Computed values

When a-(SiO2)0.652(ZnO)0.243(Al2O3)0.105 is calculated with r2SCAN+rVV10 (remark: a learned potential made the glass), the density ρ is 2.865 g/cm^3, the Young's modulus of elasticity is 73.513 GPa, the ⟨CN_cation⟩ is 4.040, the mean bond length is 1.734 Å and the energy of formation is -2.762 eV per atom. When a-Ge34As5Te61 is calculated with a learned potential, the density ρ is 5.282 g/cm^3, the number density is 29.931 atoms/nm³ and the mean coordination number ⟨r⟩ is 2.826.